1. ScNiAl2 [Cmcm], (001) surface, 10.0 Å film: GAM (remark: doubtful: it includes the strain energy of another functional's geometry) surface energy 2.53 J m⁻²
2. ZrTe3 [P21/m], I substituting for Te (site 1 of 3), 1 in 24: rev-vdW-DF2 (remark: doubtful: it includes the strain energy of another functional's geometry) substitution energy -0.41 eV
3. monoclinic YInAl6N8 [Pm, No. 6], neutral nitrogen-site vacancy (site 7 of 8), 32-atom cell, μi = μi(pure element): PBEsol defect formation energy 5.03 eV
4. monoclinic InGa5N5As [Cm, No. 8], neutral interstitial copper atom, calculated in a cell of 36 atoms: HSE06 density of states within about 0.4 eV of the Fermi energy 0.070 states/eV per atom
5. orthorhombic ordered Ba0.5Ca0.5Mg2Bi2 [Cmmm, No. 65]: r2SCAN volume 31.2 A^3/atom
6. CaYAgS3 [C2/m], P substituting for S (next to 4 Ag and 2 Y), 1 in 18: PBEsol (remark: doubtful: it relaxed to a cell whose proportions differ from the given one's by over 8%) substitution energy 1.47 eV
7. tetragonal CaY4Pt5(101) slab [P4/mmm, No. 123], film thickness 13.5 Å: r2SCAN density of states within about 0.2 eV of the Fermi energy 0.545 states/eV per atom
8. MgScCrS4 [Imma], Ti substituting for Sc, 1 in 4: r2SCAN cell spin magnetic moment 13 Bohr magnetons, largest local magnetic moment (spin contribution) 2.931 Bohr magnetons
9. cubic ordered FeCo2Si0.75Ge0.25 [Pm-3m, No. 221]: PBEsol+DMFT max. long-lived d moment (PM state) 2.501 Bohr magnetons, max. instantaneous d moment 2.709 Bohr magnetons
10. rhombohedral ordered PdGa0.25Al0.75 [R3, No. 146], neutral gallium-site vacancy, 32-atom cell, μi = μi(pure element): HSE06 (remark: doubtful: it includes the strain energy of another functional's geometry) defect formation energy 2.52 eV
11. Ir7NiGe4 [C2/m]: HSEsol density of states within about 0.4 eV of the Fermi energy 0.401 states/eV per atom
12. WPt2Ni, (100) film, about 10 Å thick ({110} on the underlying tetragonal axes), with Co for the outermost Ni: PBEsol+DMFT theoretical band gap 0.00 eV
13. hexagonal TaWMo2Se8 [P-6m2, No. 187], bismuth substituting for molybdenum, 1/6 substitution: LDA density of states within about 0.4 eV of the Fermi energy 0.308 states/eV per atom
14. monoclinic ordered Ga0.6Al0.4P0.4Sb0.6(010) slab [Cm, No. 8], film thickness 8.3 Å: HSE06 electron affinity χ 3.85 eV
15. HfZn3Ga3 [R-3m], Sn substituting for Ga, 1 in 12: r2SCAN substitution energy 0.41 eV
16. cubic CaSiO3 perovskite [Pm-3m], Y substituting for Ca, 25% Y: LDA (VWN) (remark: doubtful) cell spin magnetic moment 0.001 Bohr magnetons, largest local magnetic moment (spin contribution) 0.000 Bohr magnetons
17. tetragonal Nb4O5 [P42/nmc, No. 137], nitrogen substituting for oxygen (site 1 of 2), 5% N-doped: r2SCAN lattice parameter a 6.656 Å, cell length c 4.807 Å, mean dopant-site bond length (CN = 4) 2.133 Å, ΔV_atom/V_atom -0.231 %
18. trigonal Hf2ZrC2N(11-20) slab [P-3m1, No. 164], film thickness 6.5 Å: HSE06 electron work function 3.05 eV
19. monoclinic La3Rh4Ga2 [C2/m, No. 12], neutral lanthanum interstitial, calculated in a cell of 27 atoms: r2SCAN maximum change in position of a host atom 1.172 Å
20. Ca4Bi2O [I4/mmm], neutral Ca vacancy (10-fold site), 35-atom cell: AM05 theoretical largest energy gap near the Fermi level 0.971 eV, theoretical electronic gap between occupied and empty levels 0.000 eV
21. Au2Ag7 [P-31m]: WC density of states within about 0.4 eV of the Fermi energy 0.257 states/eV per atom
22. tetragonal HfPd9Zn2 [P4/mmm, No. 123]: r2SCAN lattice parameter a 3.924 Å, cell length c 11.69 Å
23. tetragonal SrAuCuSi2 [I-4m2, No. 119]: PBEsol B0 97 GPa
24. orthorhombic ordered Ta0.5Nb0.5MoCo5Al [Imm2, No. 44]: AM05 (remark: doubtful: it includes the strain energy of another functional's geometry) alloy formation enthalpy from the Amm2 parent compounds TaMoCo5Al and NbMoCo5Al 0.068 meV/atom